Computed values

Task: estimate the r2SCAN meta-GGA result for WVO4 [P2_1/m, monoclinic] (superlattice with 4/4 periodicity) (remark: doubtful: the cells may differ in a second way, such as a distortion that only some of them made, so their differences needn't come from the stated change).
Answer: average distance from W to its 6 nearest neighbors 2.022 Å